Calculated properties

Ag₂CdO₄ [I4₁/a] was studied in r²SCAN+U, where its density equals 7.52 g/cc and its energy above the convex hull of competing phases equals -41 meV atom⁻¹.
Within strained cells' levels (r²SCAN, without spin-orbit coupling), α-aluminum oxide [R3̄c] is found to have a hole deformation potential Ξ_h of 2.5 eV.
Fe3Al2Si4 [Cmcm] was studied in DFT (r2SCAN), where its r.m.s. velocity on the Fermi surface equals 5.38 10⁵ m/s, its ω_p,a equals 5.35 eV, its b-axis plasma energy ħω_p equals 1.05 eV and its plasma frequency ω_p along c equals 1.04 eV.
Within r²SCAN+rVV10, the (310) surface of Ag3Pb2Cl7 [Cmc21] is found to have a surface energy per unit area of 0.31 J/m2.